Simulation summary

Formula; Space group; System; Method; Remark; Result; lab value
trigonal Li4 S1 Se3; P3m1; -; PBE0; without LO-TO splitting; highest zone-center phonon 378 cm⁻¹; -
macedonite (PbTiO3); -; -; r2SCAN meta-GGA; -; "lattice constant a 3.842 Å; density 7.599 g/cm³; mean distance to the nearest neighbour 1.982 Å; longest distance from O to its first shell of neighbours 1.976 Å"; a = 3.905, c = 4.152 Å (tetragonal, 298 K), density 7.9 g/cm³ (single crystal)
trigonal O6 Sb1 Te1 Tl1; P312; -; DFT (PBEsol); -; "hole mass (harmonic mean over directions) 0.775 m_e; shear modulus (Hill average) 25.11 GPa; Young's modulus (Hill average) 65.76 GPa; elastic constant C11 167.7 GPa; elastic constant C12 85.36 GPa"; -
orthorhombic Hg3 Se1 Te3 Zn1; Pmm2; +0.8% biaxial strain parallel to (001); HSE06 hybrid DFT; -; calculated band gap 0.31 eV; -